formula & system & functional & remark & energy relative to the polar o-phase (Pca2_1) film [meV per formula unit] \\
\hline
beryllium-doped ZrO2, monoclinic P21/c polymorph, 3.12% cation-site substitution, 1.56% of O sites vacant as compensation & film constrained in plane to the (001) net of the polar phase, biaxially strained by 0%, own lowest-energy orientation, alloy modeled by one Zr31BeO63 SQS & HSE06 on r²SCAN+rVV10 geometries & not checked against measurements & -60.1 \\
La-substituted polar orthorhombic HfO2 with La on 6.25% of cation sites and 1.56% of the O sites vacant to compensate it & film constrained in plane to the (111) net of the polar phase, biaxially strained by -3%, own lowest-energy orientation, alloy modeled by one Hf30La2O63 SQS & r²SCAN+rVV10 & not checked against measurements & -1.4 \\
non-polar orthorhombic (Pbcn) Hf0.5Zr0.5O2 with Sn on 6.25% of the cation sites & clamped to the polar phase's (111) plane at +2% biaxial strain, in its own lowest orientation, one quasi-random Hf15Zr15Sn2O64 cell & HSE06 on r²SCAN+rVV10 geometries & not checked against measurements & 1.6 \\
gadolinium-doped HfO2, monoclinic P21/c polymorph, 6.25% cation-site substitution, 1.56% of O sites vacant as compensation & film constrained in plane to the (111) net of the polar phase, biaxially strained by -1%, own lowest-energy orientation, alloy modeled by one Hf30Gd2O63 SQS & GGA-PBEsol & not checked against measurements; the monoclinic phase is strongly distorted & 16.2 \\
tetragonal (P42/nmc) HfO2 with Sc on 6.25% of the cation sites and compensating vacancies on 1.56% of the O sites & clamped to the polar phase's (111) plane at -2% biaxial strain, in its own lowest orientation, one quasi-random Hf30Sc2O63 cell & HSE06 on r²SCAN+rVV10 geometries & the same calculation in r2SCAN+rVV10 missed its lab check; the tetragonal cell is distorted, and is tetragonal only on average & 10.8 \\
tetragonal (P42/nmc) HfO2 with Y on 12.5% of the cation sites and compensating vacancies on 3.12% of the O sites & clamped to the polar phase's (111) plane at -2% biaxial strain, in its own lowest orientation, one quasi-random Hf28Y4O62 cell & r²SCAN & the same calculation in r2SCAN+rVV10 missed its lab check; the tetragonal cell is distorted, and is tetragonal only on average & -13.7 \\
O-deficient monoclinic ZrO2 (P21/c) with 1.56% of O sites vacant and uncompensated & Zr32O63 supercell in its lowest-energy orientation, clamped to the +2% biaxially strained (111) plane of the polar phase & GGA-PBEsol & not checked against measurements & -18.9 \\
tetragonal (P42/nmc) Hf0.5Zr0.5O2 with Ca on 6.25% of the cation sites and compensating vacancies on 3.12% of the O sites & clamped to the polar phase's (001) plane at -2% biaxial strain, in its own lowest orientation, one quasi-random Hf15Zr15Ca2O62 cell & HSE06 on r²SCAN+rVV10 geometries & the same calculation in r2SCAN+rVV10 missed its lab check; the tetragonal cell is distorted, and is tetragonal only on average & -23.0 \\